First-principles data

DFT-r2SCAN predicts that Hf₂ZrSn in #123 has a principal EFG component Vzz at the Hf site of -23.3 ×10²¹ V/m², a quadrupole asymmetry parameter for hafnium of 0.12, a Hf quadrupolar coupling constant CQ (absolute value) of 1900 MHz, a frequency of the uppermost Hf NQR line of 406 MHz, a principal EFG component Vzz at the Zr site of -8.16 ×10²¹ V/m² and a quadrupole asymmetry parameter for zirconium of 0.00.